{"compound": "Ca4NPd2", "space_group": "I4/mmm, tetragonal", "system": "neutral point defect N(i), 35-atom cell, from the pure elements", "method": "HSE", "remark": "doubtful: it includes the strain energy of another functional's geometry", "defect formation energy [eV]": 0.28}
{"compound": "MgSe2TeZn2", "space_group": "P3m1, trigonal", "system": "neutral point defect V(Te) (next to 3 Mg and 1 Zn), 48-atom cell, from the pure elements", "method": "r²SCAN", "defect formation energy [eV]": 2.98}